Simulation summary

According to r2SCAN+rVV10, ordered Rb₀.₅Na₀.₅BBr₄ in R-3, #148 has a m_e* of 1.80 m_e.